With r²SCAN, we obtain for Mn3FeCo4Sb2 [I4/mmm] a bulk modulus of 112 GPa. Calculations on Ti3Nb2Au3C4 [P63/mmc] with GGA-PBEsol yield a bulk modulus of 215 GPa.